* added Ge atom in a-Ta50C25N25, relaxed from the largest voids, mean over sites: DFT-r2SCAN (remark: a learned potential made the glass) Bader charge of Ge at the transition state of the easiest hop -0.21 e, Bader volume of Ge at the saddle point of the lowest-barrier hop 16.4 Å^3, magnetic moment of Ge at the saddle point of the jump with the lowest migration barrier 0 μB, minimum Ge–neighbour separation at the saddle point of the most facile hop 2.02 Å
* palladium silicide (Pd2Si) in P-62m, hexagonal, Ge_i diffusion: DFT-r2SCAN Bader charge of Ge in the lowest-energy configuration 0.37 e, μ(Ge) in the lowest-energy state 0 μB, ground-state relaxation volume 18.2 Å^3, shortest Ge-Pd distance in the lowest-energy state 2.40 Å, shortest Ge-Si distance in the lowest-energy state 2.82 Å